Simulation summary

compound & symmetry & method & remark & result \\
\hline
GaAl$_2$InPAs$_3$ & No. 6 & RPBE & doubtful & average electron effective mass 0.11 m_0 \\
Cd$_2$TeSe & No. 8 & bond-order (force field) & - & cell volume per atom 31 Å³ per atom \\